Simulation summary

Pt2CuZn5 (I4/mmm)
functional: r2SCAN+rVV10
atomic volume: 13.5 Å³/atom

CaAgRhH6 (calcium silver rhodium hydride) (F-43m), -1.5% uniaxial strain along [001]
functional: PBEsol
atomic volume: 9.1 Å³/atom